Calculated properties

| Formula | System | Theory | Remark | Fluorine 1s ionisation energy referred to the adsorbate-free surface's vacuum level after calibration against a single measured line [eV] |
|---|---|---|---|---|
| hydroxylated α-Al2O3(0001), with 15.3 bridging OH per nm² | F atom (bonded to Al; accepting 2 H bonds from O) of intact adsorbed AlMe2F, coverage 0.73 per nm² | r2SCAN ΔSCF on r2SCAN+rVV10 geometries | its lab check passed, but had no case like this | 689.38 |
| clean (-111)-oriented monoclinic HfO2 surface | F atom (bonded to C; one of 3 alike) of intact adsorbed CF4, adsorbed at an areal density of 0.76/nm² | HSE06 ΔSCF on r2SCAN+rVV10 geometries | its lab check passed, but had no case like this | 695.24 |
| OH-terminated α-cristobalite SiO2(101) bearing 4.9 single Si–OH groups per square nanometer | F atom (bonded to Al; accepting an H bond from O; one of 2 alike) of intact adsorbed AlF3, adsorbed at an areal density of 0.61/nm² | r2SCAN ΔSCF on r2SCAN+rVV10 geometries | its lab check passed, but had no case like this | 691.52 |